Calculated properties

TlGeI3 in R3m, uniaxial ε_[0001] = +1.6%, ε⊥ = 0 | PBEsol | electron band mass 0.18 mₑ